Simulation summary

rSCAN run on ScNbO₄ [P-4m2, No. 115] finished: directional harmonic mean hole mass ⟨1/mh*⟩⁻¹ = 1.267 mₑ